At the PBEsol level, a sheet of Ta2V2Se3STe4 shows a vacuum work function of 5.10 eV.

According to r²SCAN, a sheet of SnIn2Se2Te2 (remark: doubtful) has a vacuum work function of 5.17 eV.

According to optB88-vdW, a two-dimensional structure of SnSeTe (remark: doubtful) has a vacuum work function of 5.49 eV.

According to r²SCAN, a two-dimensional structure of Ga2Se2Te (remark: doubtful) has a vacuum work function of 5.19 eV.

According to LDA, a two-dimensional structure of Ti4S4Te3Se (biaxial strain ε_∥ = +1.2%) has a vacuum work function of 5.03 eV.

At the PBEsol level, a two-dimensional structure of MoTe2 shows a vacuum work function of 4.53 eV.

According to PBE, a sheet of VSeTe (+3% uniaxial strain in its plane, at right angles to a shortest lattice vector, other dimensions held) (remark: doubtful) has a vacuum work function of 5.22 eV.

According to PBE, a two-dimensional structure of TaSnS2Se2 (biaxial strain ε_∥ = +1.6%) (remark: doubtful) has a vacuum work function of 5.41 eV.

According to optB88-vdW, a two-dimensional structure of SnGeBi4Se8 (remark: doubtful) has a vacuum work function of 5.91 eV.

According to r²SCAN, a two-dimensional structure of YH has a vacuum work function of 3.84 eV.

According to PW91, a sheet of Ge2N2Te has a vacuum work function of 5.33 eV.

At the PBEsol level, a two-dimensional structure of HfTaSn2S8 (biaxial strain ε_∥ = -1.5%) shows a vacuum work function of 5.63 eV.

At the r²SCAN level, a two-dimensional structure of LaI2 (biaxial strain ε_∥ = +0.8%) shows a vacuum work function of 3.82 eV.

According to r²SCAN, a two-dimensional structure of TaNbMo2Se8 has a vacuum work function of 5.63 eV.

At the rev-vdW-DF2 level, a sheet of GeSc2Se2Te2 (remark: doubtful) shows a vacuum work function of 5.26 eV.

According to PBEsol, a two-dimensional structure of TiSnS2Se2 (same cell size and shape as HfSnS2Se2) has a vacuum work function of 5.99 eV.